Simulation summary

Compound  Case  Functional  Remark  E_th (thermochemical, 0 K) [eV]
ionizing collision of an electron with a free LuOF molecule producing LuF + O⁺ + 2e  -  r2SCAN-D4//ωB97X-D3(BJ)  not checked against measurements  19.35
gas-phase dissociative ionization e⁻ + ZrCpMe2 → ZrCpMe⁺ + CH3 + 2 e⁻  -  r2SCAN-D4//ωB97X-D3(BJ)  not checked against measurements  8.54
gas-phase dissociative ionization e⁻ + HfCl3(dmp) → HfCl3⁺ + dmp + 2 e⁻  dmp: 3-dimethylaminopropyl  PBE0-D3(BJ)//ωB97X-D3(BJ)  not checked against measurements  11.77
electron-impact ion-pair formation from gas-phase GaH(PH3) giving Ga(PH3)⁺ and H⁻  -  ωB97M-V//ωB97X-D3(BJ)  not checked against measurements  7.37
O-loss channel forming ReOBr⁻ in DEA to gaseous ReO2Br  -  PBE0-D3(BJ)//ωB97X-D3(BJ)  not checked against measurements  4.63
reaction TaCl4(O2CH)(g) + e⁻ → TaCl4⁻(g) + O2CH(g)  -  B2GP-PLYP-D3(BJ)//ωB97X-D3(BJ)  not checked against measurements; a ground state's spin is unsure  2.78
ionizing collision of an electron with a free ZrHCl molecule producing ZrH + Cl⁺ + 2e  -  CCSD(T)//ωB97X-D3(BJ)  not checked against measurements; a ground state's spin is unsure  18.20
gas-phase dissociative electron attachment e⁻ + α-terpinene → C9H13 (SMILES C[CH]C1=CC=C(C)CC1) + CH3⁻  parent molecule: 1-isopropyl-4-methyl-1,3-cyclohexadiene  ωB97M-V//ωB97X-D3(BJ)  not checked against measurements  2.80
gas-phase dissociative electron attachment e⁻ + C5Me5H → C9H13 (SMILES CC1=C(C)C(C)=C(C)[CH]1) + CH3⁻  parent molecule: pentamethylcyclopentadiene  PBE0-D3(BJ)//ωB97X-D3(BJ)  not checked against measurements  2.83
the gas-phase ion-pair formation e⁻ + InBr3 → InBr2⁺ + Br⁻ + e⁻  -  r2SCAN-D4//ωB97X-D3(BJ)  not checked against measurements  7.72
NbBr⁺ formation from gas-phase NbBr2 (e⁻ + NbBr2 → NbBr⁺ + Br + 2e⁻)  -  B2GP-PLYP-D3(BJ)//ωB97X-D3(BJ)  not checked against measurements  11.49
ionizing collision of an electron with a free IrOBr4 molecule producing IrBr4 + O⁺ + 2e  -  r2SCAN-D4//ωB97X-D3(BJ)  not checked against measurements; a ground state's spin is unsure  17.18